Compound, Space group, System, Functional, Result
Mg2Ti3O8, P63mc, -0.75% uniaxial strain along [0001], DFT (PBEsol), volume 10.8 Å³ per atom
Pd2Au3Ag, C2/m, -0.5% biaxial strain in the (001) plane, DFT (r2SCAN), lattice parameter along the a axis 4.946 Å; length of lattice vector b 8.593 Å; length of lattice vector c 4.938 Å; density 15.28 g/cm³; average nearest-neighbor distance 2.848 Å; shortest bond length from Au to its first coordination sphere 2.843 Å